Calculated properties

Within DFT (r2SCAN), Hf3Fe2Ir [P4/mmm, tetragonal] is found to have a unscreened plasma energy of free electrons of 4.19 eV, a least unscreened plasma energy over polarisations of 4.06 eV, a lowest plasmon of 15.84 eV, a sunlight absorbed by an opaque piece of 47 %, a daylight through a 10 nm film of 24 % and a width of hyperbolic range of 0.00 eV.
Within DFT (r2SCAN), orthorhombic heptachromium tricarbide is found to have an electrons per atom (filled shells, Cr 3d) of 5.1, a band centre from the Fermi level (filled shells, Cr 3d) of -2.58 eV, an electrons per atom (filled shells, C 2p) of 3.3 and a band centre from the Fermi level (filled shells, C 2p) of -5.21 eV.
Pt2NbAl [P63/mmc, hexagonal] was studied in DFT (r2SCAN), where its elastic constant (C11) equals 344 GPa, its elastic constant (C12) equals 173 GPa, its elastic constant (C13) equals 136 GPa, its elastic constant (C33) equals 410 GPa and its elastic constant (C44) equals 49.2 GPa.
Pd5Ga3 [Cmmm] was studied in DFT (r2SCAN), where its states at the Fermi level equals 0.34 per eV per atom.
Within DFT (r2SCAN), BaCa3Zn2 [P4mm, tetragonal] is found to have an energy of formation of -0.1 eV per atom.
Rb3NaMn2O8 [P-3m1, trigonal] was studied in r2SCAN+U, where its net moment equals 0.1 μB per atom.
NaPuGe2Br8 [P-1] was studied in r2SCAN+U, where its field gradient Vzz (Na) equals 0.46 ×10²¹ V/m², its field gradient's asymmetry (Na) equals 0.82, its quadrupole coupling size (Na) equals 1.15 MHz, its highest NQR line (Na) equals 0.636 MHz, its field gradient Vzz (Ge) equals -9.35 ×10²¹ V/m² and its field gradient's asymmetry (Ge) equals 0.33.
C4H2O4Pb [P21/c, monoclinic] was studied in r2SCAN+rVV10, where its field gradient Vzz (Pb) equals -18.8 ×10²¹ V/m² and its field gradient's asymmetry (Pb) equals 0.82.